compound	system	theory	remark	adsorption energy per HF relative to the bare film (negative if favorable) [eV]
slab model of the orthorhombic Pca21 HfO₂ (010) surface (free-standing, 6 cation layers)	P ∥ c, 1 HF(ads) per face, 26 Å² cell	r2SCAN on r2SCAN+rVV10 geometries	not checked against measurements; the bare film is only metastable	-2.492